DFT results

* otherwise H-covered 4H-SiC(0001) with bilayer steps, reaction N2(g) → N2* (addition to dangling bonds; one N atom bonds to each site) at an atom of a step's edge and a top atom bonded to it (bare C and bare Si), 2.62 nm² cell: r2SCAN+rVV10 formed N-C bond length in the final state (FS) 1.55 Å, formed N-Si bond length in the final state (FS) 1.88 Å